Calculated properties

amorphous phase of In-Ga-Zn-O with 2:2:1 cation stoichiometry, O atom (of a hydroxyl; neighbours Ga at 2.08 Å (which has 5 O), In at 2.23 Å (6 O), In at 2.33 Å (5 O); H at 0.973 Å; 0.97 Å from the defect) at interstitial H (charge +1; as a hydroxyl; nearest metals Ga at 2.5 Å, In at 2.7 Å, Ga at 2.8 Å, Zn at 2.8 Å and In at 2.9 Å), smeared by 1 eV, energy axis anchored to the peak position measured for ZnO; r2SCAN with a full core hole (remark: not checked against measurements; a learned potential made the glass); σ_peak (O K-edge absorption, 1st of 3 peaks) 1.56 Mb; O K-edge absorption cross section at the 2nd of 3 peaks 0.82 Mb; O K-edge absorption cross section at the 3rd of 3 peaks 0.88 Mb
amorphous In-Zn mixed oxide with a molar In-to-Zn ratio of 5:1, O atom (neighbours Zn at 1.91 Å (which has 4 O), Zn at 1.94 Å (5 O), In at 2.07 Å (5 O), In at 2.34 Å (6 O)), quenched structure 5, no defects, broadening of 1 eV, energy axis shifted so the ZnO peak matches experiment; r2SCAN with half a core hole (remark: not checked against measurements; a learned potential made the glass); σ_peak (O K-edge absorption, 1st of 4 peaks) 0.95 Mb; O K-edge absorption cross section at the 2nd of 4 peaks 0.90 Mb; O K-edge absorption cross section at the 3rd of 4 peaks 0.78 Mb; O K-edge XAS peak cross-section (peak 4 of 4) 0.48 Mb
amorphous phase of In-Ga-Zn-O with 2:1:3 cation stoichiometry, O atom (neighbours Zn at 1.92 Å (which has 4 O), In at 2.10 Å (6 O), In at 2.15 Å (6 O), In at 2.25 Å (6 O)), defect-free, quenched sample 1, rearranged to a lower-energy structure, broadened by 1 eV, energy axis aligned to the experimental ZnO peak; r2SCAN with half a core hole (remark: not checked against measurements; a learned potential made the glass); σ_peak (O K-edge absorption, 1st of 3 peaks) 1.15 Mb; O K-edge absorption cross section at the 2nd of 3 peaks 0.89 Mb; O K-edge absorption cross section at the 3rd of 3 peaks 0.84 Mb
amorphous In-Ga mixed oxide with a molar In-to-Ga ratio of 2:1, O atom (neighbours Ga at 1.88 Å (which has 5 O), Ga at 1.98 Å (6 O), In at 2.18 Å (5 O), In at 2.50 Å (4 O); 2.75 Å from the defect) at an O vacancy (charge 0; the missing O was bonded to 4 In; nearest metals In at 1.6 Å, In at 2.2 Å, In at 2.2 Å, In at 2.6 Å and In at 3.6 Å), smeared by 1 eV, energy axis anchored to the peak position measured for ZnO; LAK with a full core hole on r2SCAN geometries (remark: not checked against measurements; a learned potential made the glass); σ_peak (O K-edge absorption, 1st of 3 peaks) 0.93 Mb; O K-edge absorption cross section at the 2nd of 3 peaks 0.54 Mb; O K-edge absorption cross section at the 3rd of 3 peaks 0.76 Mb
amorphous In-Ga-Zn oxide (In:Ga:Zn = 1:4:1), O atom (neighbours Ga at 1.82 Å (which has 4 O), Zn at 2.00 Å (4 O), In at 2.18 Å (6 O)), defect-free, quenched sample 5, 1 eV broadening, energy scale calibrated to ZnO's measured peak; r2SCAN with half a core hole (remark: not checked against measurements; a learned potential made the glass); σ_peak (O K-edge absorption, 1st of 3 peaks) 1.00 Mb; O K-edge absorption cross section at the 2nd of 3 peaks 1.24 Mb; O K-edge absorption cross section at the 3rd of 3 peaks 0.55 Mb
amorphous Ga-Zn mixed oxide with a molar Ga-to-Zn ratio of 5:1, O atom (neighbours Ga at 1.80 Å (which has 4 O), Ga at 1.87 Å (5 O), Ga at 2.12 Å (6 O)), quenched structure 7, no defects, broadening of 1 eV, energy axis shifted so the ZnO peak matches experiment; r2SCAN with a full core hole (remark: not checked against measurements; a learned potential made the glass); σ_peak (O K-edge absorption, 1st of 3 peaks) 1.40 Mb; O K-edge absorption cross section at the 2nd of 3 peaks 0.74 Mb; O K-edge absorption cross section at the 3rd of 3 peaks 0.45 Mb
amorphous In-Ga-Zn oxide (In:Ga:Zn = 3:1:2), O atom (neighbours Ga at 1.99 Å (which has 5 O), Ga at 2.02 Å (5 O), Zn at 2.12 Å (4 O), In at 2.25 Å (6 O)), defect-free, quenched sample 7, 1 eV broadening, energy scale calibrated to ZnO's measured peak; LAK with a full core hole on r2SCAN geometries (remark: not checked against measurements; a learned potential made the glass); σ_peak (O K-edge absorption, 1st of 3 peaks) 1.09 Mb; O K-edge absorption cross section at the 2nd of 3 peaks 0.62 Mb; O K-edge absorption cross section at the 3rd of 3 peaks 0.49 Mb
amorphous phase of In-Ga-Zn-O with 5:1:3 cation stoichiometry, O atom (neighbours Zn at 2.02 Å (which has 5 O), In at 2.03 Å (5 O), In at 2.05 Å (6 O)), quenched structure 5, no defects, broadening of 1 eV, energy axis shifted so the ZnO peak matches experiment; r2SCAN with half a core hole (remark: not checked against measurements; a learned potential made the glass); σ_peak (O K-edge absorption, 1st of 3 peaks) 1.02 Mb; O K-edge absorption cross section at the 2nd of 3 peaks 0.97 Mb; O K-edge absorption cross section at the 3rd of 3 peaks 0.72 Mb
amorphous InGaZnO4 of low density (4.75 g/cm³), O atom (of a hydroxyl; neighbours Ga at 1.87 Å (which has 4 O), In at 2.19 Å (6 O), In at 2.60 Å (5 O); H at 0.993 Å; 0.99 Å from the defect) at interstitial H (charge +1; as a hydroxyl; nearest metals Ga at 2.3 Å, Ga at 2.6 Å, In at 2.7 Å, Ga at 2.9 Å and Ga at 3.1 Å), 1 eV broadening, energy scale calibrated to ZnO's measured peak; r2SCAN with a full core hole (remark: not checked against measurements; a learned potential made the glass; includes a lasting rearrangement of the glass); σ_peak (O K-edge absorption, 1st of 3 peaks) 1.12 Mb; O K-edge absorption cross section at the 2nd of 3 peaks 1.18 Mb; O K-edge absorption cross section at the 3rd of 3 peaks 0.47 Mb
amorphous In-Zn mixed oxide with a molar In-to-Zn ratio of 2:1, O atom (neighbours Zn at 2.04 Å (which has 4 O), In at 2.14 Å (6 O), In at 2.17 Å (6 O), In at 2.21 Å (6 O)), quenched structure 8, no defects, broadening of 1 eV, energy axis shifted so the ZnO peak matches experiment; r2SCAN with a full core hole (remark: not checked against measurements; a learned potential made the glass); σ_peak (O K-edge absorption, 1st of 3 peaks) 0.99 Mb; O K-edge absorption cross section at the 2nd of 3 peaks 0.73 Mb; O K-edge absorption cross section at the 3rd of 3 peaks 0.89 Mb
amorphous phase of In-Ga-Zn-O with 2:3:1 cation stoichiometry, O atom (neighbours Ga at 1.83 Å (which has 4 O), Ga at 1.87 Å (5 O), In at 2.06 Å (6 O)), quenched structure 3, no defects, broadening of 1 eV, energy axis shifted so the ZnO peak matches experiment; r2SCAN with half a core hole (remark: not checked against measurements; a learned potential made the glass); σ_peak (O K-edge absorption, 1st of 4 peaks) 1.03 Mb; O K-edge absorption cross section at the 2nd of 4 peaks 1.17 Mb; O K-edge absorption cross section at the 3rd of 4 peaks 0.97 Mb; O K-edge XAS peak cross-section (peak 4 of 4) 0.46 Mb
amorphous Ga-Zn oxide (Ga:Zn = 2:1), O atom (neighbours Ga at 1.84 Å (which has 4 O), Ga at 1.86 Å (4 O), Zn at 1.91 Å (4 O)), defect-free, quenched sample 1, 1 eV broadening, energy scale calibrated to ZnO's measured peak; r2SCAN with a full core hole (remark: not checked against measurements; a learned potential made the glass); maximum cross section σ_max of the sole O K-edge absorption peak 1.25 Mb